Q: What does r2SCAN give for Ta5Nb2W (Pbam)?
A: The occupation n_5d per Ta atom is 3.9, the normalized first moment of the occupied Ta 5d projected density of states about EF is -1.91 eV, the occupation n_4d per Nb atom is 4.4, the normalized first moment of the occupied Nb 4d projected density of states about EF is -1.84 eV, the occupation n_5d per W atom is 5.0 and the normalized first moment of the occupied W 5d projected density of states about EF is -2.01 eV.

Q: What does r2SCAN+rVV10 give for C5H9Cl2O3V (C2/c, no. 15)?
A: The occupation n_2p per O atom is 4.5, the occupied O 2p band centre relative to the VBM is -3.17 eV, the occupation n_3p per Cl atom is 5.4 and the occupied Cl 3p band centre relative to the VBM is -1.87 eV.

Q: What does r2SCAN give for Y2PtSn (P21/m)?
A: The occupation n_5p per Sn atom is 3.3 and the normalized first moment of the occupied Sn 5p projected density of states about EF is -2.20 eV.

Q: What does r2SCAN give for KLiS (P4/nmm)?
A: The occupation n_3p per K atom is 6.0, the occupied K 3p band centre relative to the VBM is -13.27 eV, the occupation n_3p per S atom is 5.4 and the occupied S 3p band centre relative to the VBM is -0.96 eV.

Task: estimate the r2SCAN result for Ga8Ni4Y (I4/mmm, no. 139).
Answer: occupation n_4p per Ga atom 2.2 and normalized first moment of the occupied Ga 4p projected density of states about EF -4.47 eV

Q: What does r2SCAN give for Au4AgSr2Si3 (P-4m2, no. 115)?
A: The occupation n_4d per Ag atom is 9.9, the normalized first moment of the occupied Ag 4d projected density of states about EF is -4.90 eV, the occupation n_5d per Au atom is 9.6, the normalized first moment of the occupied Au 5d projected density of states about EF is -5.27 eV, the occupation n_3p per Si atom is 3.4 and the normalized first moment of the occupied Si 3p projected density of states about EF is -3.24 eV.

Task: estimate the r2SCAN result for HgZnS2 (Pmn21).
Answer: occupation n_5d per Hg atom 10, occupied Hg 5d band centre relative to the VBM -6.48 eV, occupation n_3d per Zn atom 10, occupied Zn 3d band centre relative to the VBM -6.53 eV, occupation n_3p per S atom 5.1 and occupied S 3p band centre relative to the VBM -2.84 eV

Task: estimate the r2SCAN+rVV10 result for TlNa2AsS4 (Pmn21, no. 31).
Answer: occupation n_6s per Tl atom 1.9, occupied Tl 6s band centre relative to the VBM -3.93 eV, occupation n_6p per Tl atom 1.0, occupation n_4s per As atom 1.4, occupied As 4s band centre relative to the VBM -12.74 eV and occupation n_4p per As atom 2.7